Simulation summary

NiSnSb2 (space group P3m1), (11-20) surface, 6.1 Å film by mBEEF => DOS near E_F (about ±0.2 eV) 0.692 states/eV per atom
InPt4Ba (space group F-43m, #216), neutral vacancy on the Ba sublattice (V_Ba), 24-atom cell, from the pure elements by r²SCAN+SOC => E_f 1.83 eV
chalcopyrite ZnSiP2, Bi-for-Si substitution (Bi_Si), 1 in 8 by mBJ (remark: doubtful) => total spin moment per cell 0.110 μB, maximum atom-resolved spin moment 0.012 μB
InRh3 (space group I4/mmm, #139), Ni-for-Rh substitution (Ni_Rh) (site 2 of 2), 3.7% Ni by PBEsol => DOS near E_F (about ±0.4 eV) 1.050 states/eV per atom
GaAl4N5 (space group I4/m), (110) surface, 18.3 Å film by LDA => calculated smallest direct gap 2.583 eV
ZrHfBa2O6 (space group Fm-3m, #225) by PBEsol => mean electronic dielectric constant ε_∞ 4.830, static refractive index n(0) averaged over directions 2.198, signed birefringence (n_ε − n_ω) 0.000
(0001) Pd2ScMg2 surface (space group P-3m1, #164), 11.0 Å film by HISS (remark: doubtful) => DOS near E_F (about ±0.2 eV) 0.484 states/eV per atom
(010) BiAlCa2O6 surface (space group P2_1/c, #14), 8.4 Å film by MACE-MPA-0+D3(BJ) (machine-learned potential) => surface energy σ 1.23 J/m^2
Ba2Si (space group Pnma, #62) by HSE12s => calculated bandgap energy 0.25 eV
(100) LiNaSeO4 surface (space group I-4, #82), 13.2 Å film by PBEsol => surface energy σ 0.31 J/m^2
Sn3Sc8GeN2 (space group Amm2, #38) by HSE06 (remark: doubtful: it includes the strain energy of another functional's geometry) => E_form -1.14 eV/atom
Ge7C (space group R3m, #160), neutral vacancy on the Ge sublattice (V_Ge) (site 1 of 3), under -1.6% of biaxial strain in the (111) plane, 32-atom cell by PBEsol => maximum change in position of a host atom 0.526 Å
BiSc3YTe3 (space group Amm2, #38) by LDA => cell volume per atom 25.2 Å3/atom
Rb2MgCdF6 (space group Fm-3m) by HSE06 => calculated maximum bandgap in the neighbourhood of the Fermi energy 7.288 eV, calculated HOMO-LUMO gap 7.288 eV
Ni2HfB2 (space group I4/mmm, #139) by HSEsol => DOS near E_F (about ±0.2 eV) 0.353 states/eV per atom
La2MnPd3Sb4 (space group C222), Pb substituting for Sb (site 2 of 3), 1 in 12 by PBEsol (remark: not the ground state) => unit-cell parameter a 6.398 Å, unit-cell edge length b 6.420 Å, unit-cell edge length c 10.90 Å, doped-site bond distance d_avg, averaged over the 4 nearest neighbours 2.765 Å, relative change in volume per atom 0.332 %
(010) Pt2KRbO4 surface (space group Amm2, #38), 11.8 Å film by r2SCAN => DOS near E_F (about ±0.2 eV) 0.527 states/eV per atom
Cu2CaSb2O4Se2 (space group I4/mmm, #139), neutral Cu-on-Sb antisite (Cu_Sb), 44-atom cell, from the pure elements by rVV10 (remark: doubtful: it relaxed to a cell whose proportions differ from the given one's by over 8%) => E_f 2.87 eV
Zn6Cd2S5Se3 (space group P3m1, #156), neutral S-on-Se antisite (S_Se) (next to 4 Cd), 48-atom cell, from the pure elements by r²SCAN+rVV10 => E_f -0.42 eV
CaBaB4F16 (space group C2/m, #12) by HSE06 => calculated bandgap energy 10.37 eV
ZrHf4C5 (space group I4/m, #87) by PBEsol => DOS near E_F (about ±0.2 eV) 0.138 states/eV per atom, Voigt–Reuss–Hill shear modulus 188.5 GPa, Hill-averaged Young's modulus 450.6 GPa, c11 519.5 GPa, c12 114.9 GPa, c13 104.9 GPa
Y2Sc3AlN6 (space group Pm), P substituting for N (site 1 of 6), 1 in 12 by AM05 => calculated HOMO-LUMO gap 0.164 eV
InGa3Al2N4P2 (space group C2) by SevenNet-l3i5 (machine-learned potential) => E_form -0.36 eV/atom
MoTa2 (space group P4/nmm, #129) by SevenNet-l3i5 (machine-learned potential) => c44 24.33 GPa, VRH Poisson's ratio 0.434, longitudinal acoustic velocity (polycrystalline average) 4.073 km/s, v_t (polycrystal) 1.391 km/s, Debye temperature Θ_D from the average sound velocity 181.7 K